DFT results

LDA + Kubo-Greenwood on PBEsol geometries gives Sn randomly substituted for Mo in Mo (Im-3m, #229) (defect-to-lattice-site ratio 3.0:100, frozen ions, orientationally averaged) a residual resistivity of 22.1 μΩ cm and a residual resistivity per defect concentration of 7.4 μΩ cm per % of sites.
PBEsol + Kubo-Greenwood gives Ge randomly substituted for Al in Al₃Sc (Pm-3m, #221) (2.9 defects per 100 lattice sites, i.e. 4% of the Al sublattice, static lattice, directionally averaged) (remark: over 15% unsure, as the sampled cells differ; the extrapolation to zero broadening is over 20% unsure) a residual resistivity of 5.5 μΩ cm and a residual resistivity per defect concentration of 1.9 μΩ cm per % of sites.